First-principles data

LuNi in Pnma, r2SCAN structure, axes b < c < a by LAK => ρ₀λ product along a (constant mean free path approximation) 12.5 ×10⁻¹⁶ Ω m², resistivity–mean free path product for transport along b, constant-λ approximation 10.1 ×10⁻¹⁶ Ω m², resistivity–mean free path product for transport along c, constant-λ approximation 25.5 ×10⁻¹⁶ Ω m², ρ×λ figure of merit (constant mean free path, from the isotropic average of the conductivity tensor) 13.7 ×10⁻¹⁶ Ω m²
fluorite-type PtSn₂, r2SCAN-optimized geometry by HSE06 => ρ₀λ product (constant mean free path approximation) 14.8 ×10⁻¹⁶ Ω m²